DFT-HSE06 predicts that O substituting for S in Cs3KS2 [P-4m2] (1 in 8) has a lattice constant c of 7.962 Å, a mean distance from the doped site to its 8 nearest neighbours of 3.387 Å and a change in volume per atom of -2.288 %.